DFT results

We ran HSE06 hybrid DFT on rhombohedral Li3V5O8 (#166) and found that its net magnetic moment μ is 0.12 μB per atom.

When rhombohedral Ba2LaSbO6 (#148) is calculated with HSE06 hybrid DFT, the net magnetic moment μ is 0.00 μB per atom.

We ran r2SCAN meta-GGA on tetragonal TiTaSb (#139) and found that its net magnetic moment μ is 0.00 μB per atom.

We ran r2SCAN meta-GGA on Gd5Pt3 (P63/mcm) and found that its net magnetic moment μ is 4.75 μB per atom.